Calculated properties

1. GeC (germanium carbide) (space group R-3m, no. 166), under uniaxial strain of +2.4% in the [0001] direction: RPBE electron effective mass 0.30 electron masses